DFT results

## InAl3P4 in P3m1
PET-OMat-S (machine-learned potential) results
ΔH_f: -0.50 eV/atom

## Y₃AlAs₄ in R3m, no. 160
SevenNet-0 (machine-learned potential) results
ΔH_f: -0.82 eV/atom

## CsKLiInCl₆ in P3m1, no. 156
TM results
ΔH_f: -1.80 eV/atom

## MgBi2Te4 in R-3m
r2SCAN+D3(BJ) results
ΔH_f: -0.48 eV/atom

## Fr₂RbH₃ in I4/mmm, no. 139
r2SCAN+D3(BJ)-ATM results
ΔH_f: -0.23 eV/atom

## Ga₆AlSb₇ in I4̄m2, no. 119
DFT-r2SCAN results
ΔH_f: -0.24 eV/atom

## HfTaN₂ in P6₃/mmc, no. 194
PBEsol+SOC results
remark: doubtful: it includes the strain energy of another functional's geometry
ΔH_f: -1.54 eV/atom

## TaNi₅ in Cmmm, no. 65
DFT-HSE06 results
ΔH_f: -0.12 eV/atom

## LuAgO₂ in P6₃/mmc, no. 194
DFT-HSE06 results
ΔH_f: -2.35 eV/atom

## SrMgAl₃ in I4̄m2, no. 119
PET-MAD-S 1.6 (machine-learned potential) results
ΔH_f: -0.21 eV/atom

## H₃OI in R3m, no. 160
r2SCAN+D3(BJ) results
ΔH_f: -0.77 eV/atom

## cesium nitrite in Imm2, no. 44
MACE-MPA-0 (machine-learned potential) results
remark: doubtful: it relaxed to a cell whose proportions differ from the given one's by over 8%
ΔH_f: -1.12 eV/atom
measured: CsNO2 (Pm-3m): formation enthalpy -85 kcal/mol, or -0.921 eV/atom (298 K)